According to r2SCAN meta-GGA, Ti2Co2Ir2ZnIn (space group P-4m2, tetragonal) has an absorptive part ε2 of the interband dielectric function averaged from 800 to 2500 nm of 24.

At the r2SCAN meta-GGA level, YAl2Si2 (space group P-3m1) shows an absorptive part ε2 of the interband dielectric function averaged from 800 to 2500 nm of 16.

According to r2SCAN+rVV10, BaCu2BiSb (space group P4/nmm, tetragonal) has an absorptive part ε2 of the interband dielectric function averaged from 800 to 2500 nm of 14.

At the r2SCAN meta-GGA level, SrCa2Ge4 (space group Immm, orthorhombic) shows an absorptive part ε2 of the interband dielectric function averaged from 800 to 2500 nm of 15.

At the r2SCAN meta-GGA level, SbAs3 (space group Pmm2, orthorhombic) shows an absorptive part ε2 of the interband dielectric function averaged from 800 to 2500 nm of 46.

According to r2SCAN meta-GGA, La3Au2Zn2Si4 (space group Immm) has an absorptive part ε2 of the interband dielectric function averaged from 800 to 2500 nm of 24.

According to r2SCAN meta-GGA, Rh2InSi (space group Cmcm) has an absorptive part ε2 of the interband dielectric function averaged from 800 to 2500 nm of 26.

According to r2SCAN meta-GGA, Y2Pt3AuSn4 (space group P-4m2, tetragonal) has an absorptive part ε2 of the interband dielectric function averaged from 800 to 2500 nm of 22.

At the r2SCAN meta-GGA level, Sc8CAs3S3 (space group R-3m, rhombohedral) shows an absorptive part ε2 of the interband dielectric function averaged from 800 to 2500 nm of 10.

According to r2SCAN meta-GGA, ordered LaIn0.5Al1.5 (space group Fmmm, orthorhombic) has an absorptive part ε2 of the interband dielectric function averaged from 800 to 2500 nm of 17.

According to r2SCAN+rVV10, AgTe2 (space group Pnnm, orthorhombic) has an absorptive part ε2 of the interband dielectric function averaged from 800 to 2500 nm of 11.

At the r2SCAN meta-GGA level, BaNiCuAs2 (space group I-4m2, tetragonal) shows an absorptive part ε2 of the interband dielectric function averaged from 800 to 2500 nm of 21.

At the r2SCAN meta-GGA level, Li2Sr3 (space group P42/mnm, tetragonal) shows an absorptive part ε2 of the interband dielectric function averaged from 800 to 2500 nm of 26.

According to r2SCAN meta-GGA, Y6ON5 (space group C2/m) has an absorptive part ε2 of the interband dielectric function averaged from 800 to 2500 nm of 0.27.

At the r2SCAN meta-GGA level, Y3Rh2Ir (space group P-3m1, trigonal) shows an absorptive part ε2 of the interband dielectric function averaged from 800 to 2500 nm of 42.

According to r2SCAN meta-GGA, Sr2MgZn4Si3 (space group P-4m2, tetragonal) has an absorptive part ε2 of the interband dielectric function averaged from 800 to 2500 nm of 14.